compound & space group & case & theory & longest distance from Pt to its first shell of neighbours [Å] & mean transverse strain [%] \\
\hline
PtHfSe4 & P2/m, No. 10 & [001] axis strained uniaxially by +0.5% & PBE+D3(BJ) & 2.582 & -0.125 \\